crystal & case & functional & remark & result \\
\hline
rock-salt magnesium monoxide & Li in an interstitial position (Li$_{i}$), charge +1, no free-carrier scattering, 1e20 defects/cm³ & HSE06 (partly with r2SCAN force constants) + T-matrix and Boltzmann transport & the same calculation in r2SCAN missed its lab check on dopants that give free carriers; the defect's scattering is probably a little low & relative decrease in lattice thermal conductivity κ$_L$ at room temperature 21 %; thermal resistivity increment ΔW (300 K) 4.9 m K/kW \\
amorphous mixed oxide of indium, gallium and zinc in the atomic proportions 4:2:3 & In atom (bonded to 6 O; 3.59 Å from the defect) at an O vacancy (charge +2; the missing O was bonded to 1 In, 1 Ga and 1 Zn; nearest metals Zn at 2.0 Å, Ga at 2.5 Å, In at 2.5 Å, Zn at 3.2 Å and Ga at 3.6 Å) & r2SCAN & not checked against measurements; a learned potential made the glass; without the cell's charged background, about 0.2 eV higher per unit of positive charge; with the core hole its sign may differ & In 1s BE shift (initial state only) vs. mean In BE of the defect-free film 0.26 eV; initial-state contribution to the In 1s binding energy shift, referenced to the same atom with no defect present 0.26 eV \\
unimolecular decomposition PH(OH)⁻ → OH + PH⁻ in vacuum & - & ωB97M-V//ωB97X-D3(BJ) & not checked against measurements & reaction energy for dissociation at 0 K 3.58 eV \\
Si0.5Ge0.5(100)-(2×1), with one H on each dimer atom, after adsorbing 19.6 O per nm² & reaction O(g) → O(surface), 1.23 nm² cell & RPBE//r2SCAN+rVV10 & r2SCAN+rVV10 missed its lab check on metals; a rebuilt layer, which a real surface needn't reach; one random arrangement of the alloy & integral reaction energy at this coverage, averaged from zero coverage -6.06 eV \\
gadolinium-doped wurtzite GaN (50% of cation sites) & stress-free, one quasi-random Ga24Gd24N48 cell, uniform polarization reversal through the layered hexagonal structure & r2SCAN+rVV10 & - & switched charge density along c divided by two (P$_s$) 86.9 μC/cm2; average displacement of the anions with respect to the cations 1.034 angstrom; effective charge of an anion over its travel -3.08 e \\
Si-terminated CoSi$_2$(111) with an adlayer of N(CH$_3$)$_2$ & 1.12 nm² cell & optB88-vdW//rev-vdW-DF2 & not checked against measurements & integral formation energy per adsorbate at 0.9 nm⁻² coverage, vs. CH$_4$(g), NH$_3$(g) and H$_2$(g) 0.93 eV; integral formation energy per adsorbate at 1.8 nm⁻² coverage, vs. CH$_4$(g), NH$_3$(g) and H$_2$(g) 0.97 eV; integral formation energy per adsorbate at 2.7 nm⁻² coverage, vs. CH$_4$(g), NH$_3$(g) and H$_2$(g) 1.01 eV; integral formation energy per adsorbate at 3.6 nm⁻² coverage, vs. CH$_4$(g), NH$_3$(g) and H$_2$(g) 1.04 eV; integral formation energy per adsorbate at 4.5 nm⁻² coverage, vs. CH$_4$(g), NH$_3$(g) and H$_2$(g) 1.16 eV; integral formation energy per adsorbate at 5.4 nm⁻² coverage, vs. CH$_4$(g), NH$_3$(g) and H$_2$(g) 1.36 eV \\
a-SiO$_2$ functionalized with OH at 4.1 groups/nm² & Ta atom (bonded to 5 Cl, and to O of the surface) of intact adsorbed TaCl5, coverage 0.69 per nm² & r2SCAN ΔSCF on r2SCAN+rVV10 geometries & not checked against measurements; one small patch, and a learned potential made the glass; the surface is metastable, as it has a lower form; less sure for a transition metal in a compound & Ta 4f7/2 BE shift from Ta with 5 bonded Cl neighbors in TaCl$_5$ vapor -0.98 eV; Ta 4f7/2 binding-energy shift excluding final-state relaxation, relative to Ta coordinated to 5 Cl in gaseous TaCl$_5$ -0.32 eV; final-state component ΔE$_{final}$ of the Ta 4f7/2 shift from Ta bonded to 5 Cl in TaCl$_5$ gas -0.66 eV \\
nitrogen substituted on the oxygen site at the 180° domain wall on (110) in ferroelectric Pca2_1 Hf$_{0.5}$Zr$_{0.5}$O$_2$ & with the tetragonal pattern reversed and the polar layers in register, cations ordered in planes that alternate along c, charge -1, defect at (0.25, 0.25, 0.25) of the non-polar parent's cell, 4-fold O site, one defect per 74 Å² of wall, wall moving with oxygen crossing the cation plane & HSE06 on r2SCAN+rVV10 geometries & not checked against measurements; depends on the cell's width & barrier to domain-wall motion in the defect-free reference, same wall area 0.283 eV \\
surface reaction CH$_3$CHCH$_2$_ads → CH$_2$CHCH$_2$_ads + H_ads on single-crystal Rh(211) & - & optB88-vdW//rev-vdW-DF2 & not checked against measurements & energy change of the surface reaction, each species adsorbed on its own -0.43 eV \\
reactant complex of the gas-phase ligand exchange Ru(C2H5)Cp(CO)2 + AlCl3 → RuCpCl(CO)2 + Al(C2H5)Cl2 & singlet & ωB97X-D3(BJ) & - & S − S(separated reactants) at 298 K and 1 bar -166.8 J/(mol K); O–Al distance for the extra bond between the two reactants 1.97 angstrom; Mayer bond order of the additional O–Al bond between the two reactants 0.48; total Hirshfeld charge of the reactant 1 fragment 0.29 e \\
amorphous TiO2 with 4.1 OH per nm² & reaction O-H* + MoCl5 → O-MoCl4* + HCl at a full inhibitor layer of ethanol (bound by EtOH + OH* → C2H5O* + H2O; 4.1 per nm²), less one molecule per cell,, 1.46 nm² cell & r2SCAN+rVV10 & not checked against measurements; one patch of a glass that a learned potential made; other bonds change too & E(separated products) − E(separated reactants) -0.08 eV \\
unsupported 6-cation-layer (010) slab cleaved from ferroelectric o-HfO$_2$ (Pca21) & polar axis c, with 2 H2O taken up on each face per 26 Å² cell & r2SCAN+rVV10 & not checked against measurements; sensitive to the arrangement of H; the k-mesh can miss a band edge & electron affinity measured from the bulk E$_C$ to the mean of the two surface vacuum levels 2.25 eV \\
C-type yttrium sesquioxide & migration of the F$_{O}$–V$_{O}$ pair, path: the lowest for long-range travel, charge +1 & r2SCAN & a rival form or path lies close; not checked against measurements & migration energy E$_m$ at ΔV/V$_0$ = -1.5% (hydrostatic) 2.063 eV; migration energy E$_m$ at ΔV/V$_0$ = +1.5% (hydrostatic) 2.073 eV; migration energy at -2% biaxial strain in the (001) plane for the most favorable orientation 1.953 eV; lowest migration barrier over all orientations with uniaxial stress along [110] giving -1% strain 2.038 eV; lowest migration barrier over all orientations with uniaxial stress along [110] giving +1% strain 2.014 eV \\
reaction SiFCl$_3$(g) + e⁻ → SiFCl$_2$(g) + Cl⁻(g) & - & r2SCAN-D4//ωB97X-D3(BJ) & not checked against measurements & E$_{th}$ (thermochemical, 0 K) 1.11 eV \\
gaseous Ge(OH)2⁻ & doublet, anion of: dihydroxogermanium & ωB97X-D3(BJ) & - & Hirshfeld charge of the germanium atom -0.29 e; net charge of each hydroxo group from Hirshfeld population analysis -0.35 e; Hirshfeld spin population on the Ge atom 0.87; Hirshfeld spin population per hydroxo ligand 0.07 \\
gas-phase ion-pair formation e⁻ + Hdmamp → (CH3)2NCHC(CH3)2OH⁺ + H⁻ + e⁻ & parent molecule: 1-dimethylamino-2-methyl-2-propanol & r2SCAN-D4//ωB97X-D3(BJ) & not checked against measurements & E$_{th}$ (thermochemical, 0 K) 8.30 eV \\